DFT results

r²SCAN predicts that the (001) face of tetragonal La2Pd4Pt2B in I4/mmm (top layer Pd4B, then La2Pt2) has a workfunction of 4.77 eV.
r²SCAN gives the (0001) face of rhombohedral Zr2Co3Sn2 in R3m (top layer Sn, then Co) a workfunction of 4.68 eV.
r2SCAN+rVV10 gives the (001) face of monoclinic Ge2SbS3 in P21/m (top layer S, then Sb) a workfunction of 4.75 eV.
r²SCAN predicts that the (001) face of tetragonal La2ZnAl in P4/mmm (top layer Zn, then La) has a workfunction of 4.06 eV.
r²SCAN gives the (001) surface of CrPd5As in P4/mmm (ending in As over 2 Pd) a workfunction of 4.79 eV.
r²SCAN predicts that the (10-12) face of hexagonal SmAuGe in P63mc (top layer half a layer of Au, then Ge and 2 Sm) has a workfunction of 3.37 eV.
r²SCAN predicts that the (111) face of cubic Y4PdGa12 in Im-3m (top layer Pd, then 3 Ga) has a workfunction of 4.29 eV.
r²SCAN predicts that the (010) face of monoclinic CuMn3(PO4)4 in Pm (top layer 2 O, then Mn2P2O4) has a workfunction of 7.36 eV.
r²SCAN predicts that the (100) face of CaBe2Ge2-type YIr2Si2 (top layer YIr2Si2, then YIr2Si2) has a workfunction of 4.33 eV.
r²SCAN gives the (001) face of tetragonal Sc4HfAg3 in P4/mmm (top layer Sc, then Hf) a workfunction of 2.81 eV.
r²SCAN gives the (010) face of orthorhombic Ni3Sn in Pmmn (top layer half a layer of NiSn, then 2 Ni) a workfunction of 4.62 eV.
r²SCAN predicts that the (001) surface of La8CoRuRh2 in P2/m (ending in half a plane of Rh over 2 La) has a workfunction of 3.13 eV.